SOGGA11-X gives CsKH$_{2}$I$_{4}$ in I422 a calculated direct gap E$_{g}$,dir of 6.002 eV. r2SCAN predicts that Zr$_{2}$SiGeO$_{8}$ in I$\bar{4}$m2 (biaxial ε$_{∥}$ = -1%, (110) plane) (remark: without LO-TO splitting) has a highest phonon wavenumber at q = 0 (without LO–TO splitting) of 989 cm^-1. r2SCAN gives PdCuZn$_{2}$ in P4/mmm an in-plane ρλ product of 8.044 10⁻¹⁶ Ω m² and a bulk resistivity × MFP, c direction of 8.088 10⁻¹⁶ Ω m². PBEsol predicts that AgSO4 in P-1 (+3% biaxial strain in the (010) plane, other dimensions held) has a min. optical phonon freq. at Γ (imag. as negative) of 61.94 cm^-1. As measured, K2S (Fm-3m) has a = 7.391 Å (antifluorite) and a density of 1.81 g/cm³ (cubic, 298 K). r2SCAN predicts that K2S in Fm-3m has a lattice parameter a of 7.408 Å, a calculated density of 1.801 g cm⁻³ and an average nearest-neighbor distance ⟨d$_{NN}$⟩ of 3.208 Å. HSE06 gives SrMgGe in Pnma (at the lattice parameters of SrMgSi) a calculated electronic band gap of 0.37 eV. DD-RSH-CAM predicts that BaWSe$_{4}$ in I4$_{1}$/amd (biaxial ε$_{∥}$ = -2%, (001) plane) has a calculated direct gap E$_{g}$,dir of 2.126 eV. HSE06 gives Sr$_{2}$Au$_{2}$Sn in C2/m a volume of 27.6 A^3/atom. PBEsol predicts that HgGa$_{2}$S$_{2}$Se$_{2}$ in C2 (remark: without LO-TO splitting) has a highest phonon wavenumber at q = 0 (without LO–TO splitting) of 340 cm^-1. r²SCAN+D4 predicts that Rb$_{3}$LuBr$_{5}$Cl in P1 (remark: doubtful) has a hole effective mass m$_{h}$* harmonically averaged over directions of 2.555 m_0. r2SCAN gives CsRbCa$_{2}$As$_{2}$ in P4mm (at the lattice parameters of CsRbCa$_{2}$P$_{2}$) a calculated direct gap E$_{g}$,dir of 2.183 eV. LDA+SOC predicts that Ga2NSb in Pmc21 has a DOS near E$_{F}$ (about ±0.2 eV) of 0.186 states/eV per atom. PBEsol gives ordered Sn$_{0.125}$Ge$_{0.125}$Si$_{0.75}$ in P$\bar{4}$2m (biaxial ε$_{∥}$ = +1.2%, (001) plane) a min. optical phonon freq. at Γ (imag. as negative) of 76.97 cm^-1. r2SCAN gives CdSn$_{2}$Se$_{2}$Te in P3m1 a min. optical phonon freq. at Γ (imag. as negative) of 34.50 cm^-1. r²SCAN+D3(BJ) gives Cu2MgCl4 in P-42m a formation energy from the elements of -1.21 eV atom⁻¹. HSE06 predicts that KCsLiVTe4 in I-4 has a formation energy from the elements of -0.78 eV atom⁻¹.